First-principles data

a search for surface states (r²SCAN) run on BaSr₃Ti₄O₁₂ (I4mm, No. 107) (remark: may differ on a face or cut of like energy; a learned potential puts a cut that couldn't be used 0.16 J/m² lower) finished: calculated extent of unoccupied surface states into the band gap = 0.00 eV, calculated extension of filled surface states into the gap from the valence band edge = 0.11 eV, calculated combined extension of occupied and unoccupied surface states into the gap = 0.11 eV